Simulation summary

| Crystal | Symmetry | Functional | Remark | Energy of mixing from KCl and KBr in the P63/mmc structure [meV/atom] |
|---|---|---|---|---|
| ordered KBr0.25Cl0.75 | Imm2 | MS0 | - | 4.103 |
| ordered KBr0.5Cl0.5 | P-6m2 | HSE06 hybrid DFT | doubtful: it includes the strain energy of another functional's geometry | 9.131 |